Calculated properties

adsorbate-free W(110), surface W atom (bonded to 10 W, and to N of the adsorbate; level with the adsorbate-free surface's top heavy atom) beside intact adsorbed trisilylamine, 0.88 nm⁻² coverage / r2SCAN on r2SCAN+rVV10 geometries (remark: partly dissociated, with a bond stretched by over 18%; at best metastable, as a reacted form is lower) / Bader effective charge of tungsten in the ground state: 0.34 e / Bader atomic charge q(W) in the core-hole final state, hole charge counted: -0.32 e